Computed values

r²SCAN+rVV10 predicts that the magnesium beryllium sulfide MgBe2S3 [Cmc21] has a mass density of 2.30 g/cm³, an energy above the convex hull of competing phases of 51 meV/atom and an E_coh of 4.48 eV atom⁻¹. PBEsol gives the magnesium tantalum oxide MgTa7O12 [R3] a total magnetic moment per atom of 0.00 μ_B/atom. r²SCAN gives Li2AuSn2 intermetallic [I41/amd] a mass density of 7.16 g/cm³, an energy above the convex hull of competing phases of -33 meV/atom, an E_coh of 3.07 eV atom⁻¹ and an electronic DOS g(E_F) of 0.252 per eV per atom. r²SCAN predicts that the zirconium molybdenum germanide ZrMoGe [P-62m] has a site magnetic moment (max.) of 0.58 μ_B, a volume magnetization μ_0M of 0.17 T, an abs((N_↑ − N_↓)/(N_↑ + N_↓)) at E_F of 52 % and an energy change from FM to the most stable non-FM ordering of 19 meV per magnetic atom. HSE06 gives SiSe2 [Ibam] a calculated direct gap E_g^dir of 3.48 eV, a mass density of 2.90 g/cm³ and an energy above the convex hull of competing phases of -539 meV/atom. In the lab, SiSe2 (phase not stated) shows a density of 3.665 g/cm³. harmonic phonons in HSE06 (as a correction to r²SCAN's) gives cubic magnesium peroxide a lowest zone-center optical phonon frequency (HSE06, imaginary shown as negative) of 229 cm-1, a maximum HSE06 phonon frequency at Γ (no NAC) of 982 cm-1, a lowest HSE06 phonon frequency among modes that double the primitive cell (negative if imaginary) of 164 cm-1, a HSE06 most negative phonon frequency (0 if no imaginary modes) of 0 cm-1, a phonon ω_max (HSE06) of 982 cm-1 and a first moment of the normalized HSE06 phonon DOS of 431 cm-1. r²SCAN predicts that Mo3O7F2 [Cmcm] has a bulk elastic modulus of 191 GPa. Boltzmann equation in the hybrid HSE06 gives Ba6Gd2Te3O18 [P-3] (temperature: 300) (remark: without scattering by spins) a HSE06 Boltzmann-transport lattice thermal conductivity κ_l along the poorest-conducting direction at room temperature of 0.84 W m⁻¹ K⁻¹ and a lattice thermal conductivity anisotropy ratio κ_max/κ_min at room temperature (BTE, HSE06) of 1.34. PBEsol gives the (10-10) surface plane of yttrium indium thorium nitride Y2InThN2 [P63/mmc] a vacuum work function of 2.95 eV. r²SCAN gives GeTe2 [I41/acd] a total magnetic moment per atom of 0.00 μ_B/atom. r²SCAN gives NaCaWReO8 [I-4] a bulk elastic modulus of 58 GPa. PBEsol gives the (203) surface of ReRuAl [P4mm] a surface energy σ of 3.02 J/m². r²SCAN gives Ti5VC4 [C2/m] a total magnetic moment per atom of 0.00 μ_B/atom. r²SCAN gives Pd3Pt2In3 intermetallic [Cmmm] a total magnetic moment per atom of 0.00 μ_B/atom. r²SCAN+rVV10 gives Ba2Pb(TeO3)3 [P3] a mean atomic volume of 18.2 Å3/atom. r²SCAN gives Lu3GeS2 [Immm] a total magnetic moment per atom of 0.00 μ_B/atom.